Calculated properties

| Formula | Case | Functional | Remark | Result |
|---|---|---|---|---|
| amorphous In-Ga oxide (In:Ga = 3:1) | O atom (bonded to 3 In; 1.73 Å from the defect) at interstitial H (charge +1; as a hydroxyl; nearest metals Ga at 2.4 Å, In at 2.6 Å, In at 2.7 Å, In at 2.9 Å and In at 3.1 Å) | HSE06 on r2SCAN geometries | such values missed their lab check; a learned potential made the glass | ¹⁷O NMR quadrupolar coupling parameter C_Q 4.13 MHz |
| amorphous In-Ga oxide (In:Ga = 1:2) | Ga atom (with a share of the trapped electrons; neighbours O at 1.82, 1.98 and 1.99 Å; nearest metal Ga at 2.42 Å; 1.44 Å from the defect) at an O vacancy (charge 0; the missing O was bonded to 3 Ga; nearest metals Ga at 1.4 Å, Ga at 1.6 Å, Ga at 2.3 Å, In at 3.2 Å and In at 3.7 Å) | DFT (r2SCAN) | such values missed their lab check; a learned potential made the glass; includes a lasting rearrangement of the glass | ⁷¹Ga quadrupole coupling C_Q (eQV_zz/h) -29.6 MHz; quadrupole asymmetry parameter η 0.28 |
| PtCl2(CO) + Cl2 → PtCl4(CO) (gas phase, oxidative addition) | - | ωB97X-D3(BJ) | spin-contaminated | activation entropy ΔS‡ at 298 K and 1 bar for the singlet pathway from isolated reactants -156.8 J/(mol K); zero-point vibrational energy contribution to the enthalpy of activation from separated reactants along the singlet path 2.2 kJ/mol |
| hydroxylated monoclinic HfO2(-111), with 2.3 terminal OH and 2.3 bridging OH per nm² | N atom (in C7H11HfN; bonded to 2 C and Hf, and to Hf of the surface) of the adsorbed product of the step O-H* + O-Hf(C5H5)(NMe2)2* → (O)2Hf(C5H5)(NMe2)* + HNMe2 (earlier: HfCp(NMe2)3 binds at O-H and loses NMe2 as HNMe2), coverage 0.76 per nm² | PBEsol ΔSCF on r2SCAN+rVV10 geometries | not checked against measurements; the product may have lower forms | core-level N 1s binding-energy shift relative to N bonded to 2 C and Hf in gaseous HfCp(NMe2)3, a mean over 3 such atoms 0.17 eV |